Simulation summary

According to PET-OMat-S (machine-learned potential), an isolated sheet of NbS2 (uniaxially strained in-plane by +2%, normal to a shortest lattice vector) (remark: without LO-TO splitting) has a highest-frequency Γ mode without LO–TO splitting of 373 cm^-1.

According to DFT-PBEsol, Ca2Ti2SnO8 (space group C2/m, No. 12) (remark: without LO-TO splitting) has a highest-frequency Γ mode without LO–TO splitting of 668 cm^-1.